{"formula": "ScBi3Se4Te2", "sg": "Cm", "xc": "r²SCAN+D3(BJ)", "formation energy [eV per atom]": -0.7}
{"formula": "Pb6SnTe7", "sg": "R-3m", "xc": "SOGGA11", "remark": "doubtful: it includes the strain energy of another functional's geometry", "formation energy [eV per atom]": -0.5}
{"formula": "Zr8Sn3Ge", "sg": "P422", "xc": "HSE", "formation energy [eV per atom]": -0.6}
{"formula": "MgYAuGa", "sg": "F-43m", "xc": "r²SCAN", "formation energy [eV per atom]": -0.7}
{"formula": "CsZnAs", "sg": "P4/nmm", "xc": "BEEF-vdW", "formation energy [eV per atom]": -0.4}
{"formula": "MgBeGe2As4", "sg": "I-4", "xc": "revTPSS", "remark": "doubtful: it includes the strain energy of another functional's geometry", "formation energy [eV per atom]": -0.2}
{"formula": "K3AgO2", "sg": "Ibam", "xc": "vdW-DF-cx", "formation energy [eV per atom]": -1.1}
{"formula": "HfTaNbC3", "sg": "Imm2", "xc": "SevenNet-0 (machine-learned potential)", "formation energy [eV per atom]": -0.8}
{"formula": "K2Y2SeS3", "sg": "Cm", "xc": "vdW-DF2", "formation energy [eV per atom]": -2.2}
{"formula": "CuAuSn", "sg": "R-3m", "xc": "r²SCAN+SOC", "formation energy [eV per atom]": 0.0}
{"formula": "TiTa2VC3", "sg": "R3m", "xc": "r²SCAN+D3(BJ)", "formation energy [eV per atom]": -0.7}
{"formula": "TiHfCAs", "sg": "P-6m2", "xc": "r²SCAN-L", "formation energy [eV per atom]": -1.0}
{"formula": "WPt8", "sg": "I4/mmm", "xc": "HSE", "formation energy [eV per atom]": -0.3}
{"formula": "CsRbNiO2", "sg": "Cmcm", "xc": "GGA-PBEsol", "formation energy [eV per atom]": -1.1}
{"formula": "La2PdCu", "sg": "P4/mmm", "xc": "r²SCAN+rVV10", "remark": "doubtful: it includes the strain energy of another functional's geometry", "formation energy [eV per atom]": -0.4}
{"formula": "Mg4CuZn", "sg": "I422", "xc": "GGA-PBEsol", "formation energy [eV per atom]": -0.1}
{"formula": "HfTiSi", "sg": "P-62m", "xc": "PET-OMat-S (machine-learned potential)", "formation energy [eV per atom]": -0.7}
{"formula": "Pt5Ni", "sg": "P4/mmm", "xc": "AM05", "formation energy [eV per atom]": 0.0}
{"formula": "TiHfNiAu", "sg": "P4mm", "xc": "HSE", "remark": "doubtful: it includes the strain energy of another functional's geometry", "formation energy [eV per atom]": -0.4}
{"formula": "LiYSSe", "sg": "R3m", "xc": "RPA@r²SCAN", "formation energy [eV per atom]": -2.1}
{"formula": "ZnInGa3", "sg": "Cm", "xc": "r²SCAN", "formation energy [eV per atom]": 0.0}
{"formula": "Ti3Ir2NiZnAl2", "sg": "Amm2", "xc": "vdW-DF-cx", "formation energy [eV per atom]": -0.7}
{"formula": "KScIn2I5Cl", "sg": "P1", "xc": "HSE", "formation energy [eV per atom]": -1.3}
{"formula": "Mg3Sc3Au2", "sg": "P-62m", "xc": "HSE", "formation energy [eV per atom]": -0.5}
{"formula": "Ta2W2Nb", "sg": "I4mm", "xc": "GGA-PBEsol", "formation energy [eV per atom]": -0.1}
{"formula": "AgAl3Sb2Te2", "sg": "P-4m2", "xc": "GGA-PBEsol", "formation energy [eV per atom]": -0.2}
{"formula": "HfTaNb", "sg": "Imma", "xc": "HSE", "formation energy [eV per atom]": 0.1}
{"formula": "TiNH", "sg": "F-43m", "xc": "r²SCAN", "formation energy [eV per atom]": -1.0}
{"formula": "LiLa2AuO2Te2", "sg": "P-4m2", "xc": "LDA", "formation energy [eV per atom]": -2.2}
{"formula": "Pb2Hg3Te5", "sg": "I-4m2", "xc": "r²SCAN", "formation energy [eV per atom]": -0.2}
{"formula": "Hf2N", "sg": "P-3m1", "xc": "AM05", "formation energy [eV per atom]": -1.3}
{"formula": "Hg5SSe2Te2", "sg": "R3m", "xc": "GGA-PBEsol", "formation energy [eV per atom]": -0.2}